Formula & Symmetry & System & Functional & Theoretical bandgap [eV] \\
\hline
InSb3STeSe4 & Cm, No. 8 & - & GW (G₀W₀@HSE06) & 0.82 \\
Bi2Sb2SSeTe4 & Cm, No. 8 & - & HSE06+D3(BJ) & 0.82 \\
HfZrCo2As2 & P-4m2, No. 115 & keeping the HfZrIr2As2 lattice & r2SCAN+rVV10 & 1.06 \\
HgZn4Te5 & R3m, No. 160 & - & DD-r2SCANH+SOC & 1.14 \\
CdRhF6 & R-3 & - & PBEsol+DMFT & 1.27 \\
NbAuB & P-62m, No. 189 & keeping the NbNiB lattice & MS1 & 0.00 \\
Al2TeSe4 & I4/m, No. 87 & -3% uniaxial strain parallel to [110] & GW (G₀W₀@HSE06) & 2.74 \\
W2TiMoS8 & Pmm2, No. 25 & - & HSE03 & 0.00 \\
TiCuZnSn & Pmmm & - & HSE & 0.00 \\
BaCa2PBi & P4mm, No. 99 & - & WC & 1.21 \\
Ba2Zn3 & R-3m, No. 166 & - & GGA-PBEsol & 0.00 \\
AlB2N3 & Cmc21 & +1% biaxial strain in the (001) plane & vdW-DF-C09 & 4.28 \\
BaPdAsO6 & P312 & - & HSE & 0.00 \\
Ti2AuC & P63/mmc & - & r²SCAN & 0.00 \\
HfTiSe4 & P2/m & +2% biaxial strain in the (100) plane, other dimensions held & HSEsol & 0.62 \\
Ag2Al2Se2TeS & P1, No. 1 & at p = 4 GPa & HSE & 2.41 \\